Simulation summary

HSE06 predicts that a neutral tin-on-silicon antisite defect (site 4 of 6) in Si3GeSn2 (space group No. 1) (24-atom cell) has a theoretical largest gap near E_F of 0.412 eV and a theoretical highest occupied to lowest unoccupied eigenvalue gap of 0.412 eV.
HSE06@PBE gives Zn4SSeTe2 (space group No. 156) a theoretical largest gap near E_F of 1.147 eV and a theoretical highest occupied to lowest unoccupied eigenvalue gap of 1.147 eV.